Calculated properties

PBEsol on HSE06 geometries run on MgO, platinum atom occupying a magnesium lattice site, charge +1, spin 1/2, about D4h symmetry finished: total spin-up minus spin-down population of the Mg atoms = 0.02 electrons, total spin-up minus spin-down population of the O atoms = 0.42 electrons, total spin-up minus spin-down population of the Pt atoms = 0.56 electrons